Formula & Space group & Case & Method & Density of states within about 0.2 eV of the Fermi energy [states/eV per atom] \\
\hline
Ti4Ta4W3 & C2/m, #12 & (110) facet, 13.4 Å film & hybrid DFT (HSE06) & 0.779 \\